How well do first-principles methods describe IrSb3 (Im-3)?

Bulk modulus: experiment: 105 GPa (skutterudite) | calculated: r²SCAN+rVV10 112 GPa; DFT (r2SCAN) 108 GPa; PET-OMAD-S (machine-learned potential) 100 GPa; PET-OMat-S (machine-learned potential) 98.26 GPa; DFT-PBE 98.22 GPa; DFT-PBEsol 109.5 GPa
Density: experiment: 9.35 g/cm³ (skutterudite); 9.32 g/cm³ (300 K) | calculated: DFT-PBE 8.948 g/cm³; DFT (r2SCAN) 9.128 g/cm³; r²SCAN+rVV10 9.23 g/cm³